Simulation summary

DFT-r2SCAN predicts that ThCoBi (No. 216) has a volume of 23.9 Å³/atom.

r²SCAN+U, with HSE06's ε∞ predicts that FeNbO4 (C2/m) has a static dielectric constant of 19.1.

GW (G0W0@r²SCAN) gives Si2B3O6N (No. 155) a computed band gap of 8.04 eV.

DFT-r2SCAN gives Hf4TiSnC4 (No. 186) a density of 11.02 g/cm³, an energy above competing phases of 9 meV/atom, a cohesive energy of 7.37 eV/atom and a states at Fermi level of 0.34 per eV per atom.

r²SCAN+U gives VO2F (No. 9) a bulk modulus of 30 GPa.

DFT-r2SCAN predicts that SrTi2SnO6 (I4mm) has a bulk modulus of 75 GPa.

As measured, WTe2 (1T') has a band gap of 0.06 eV (monolayer, film, epitaxial, approximate, spin-orbit gap, STS and ARPES). r²SCAN's bands with HSE06's correction to the gap (with spin-orbit coupling) gives 2H-WTe2 (P63/mmc) (temperature: 900, carriers: electrons, doping: 19) a computed band gap with spin-orbit coupling of 1.18 eV.

DFT-r2SCAN gives BaTlP (No. 62) a bulk modulus of 37 GPa.

DFT-r2SCAN gives AgCuZnSiTe4 (Pc) a density of 5.71 g/cm³ and a cohesive energy of 2.98 eV/atom.

DFT-r2SCAN predicts that Tm11S14 (No. 12) has a density of 7.06 g/cm³, an energy above competing phases of 33 meV/atom and a states at Fermi level of 0.28 per eV per atom.

r²SCAN for the defects, against the other code's G0W0 band edges gives Be2B2O5 (No. 4) a p-type doping limit above G0W0's valence-band top of 2.80 eV and a n-type doping limit below G0W0's conduction-band bottom of 5.66 eV.

r²SCAN+D4 gives Bi2Ge4Se7 (No. 166) a density of 6.10 g/cm³ and an energy above competing phases of 41 meV/atom.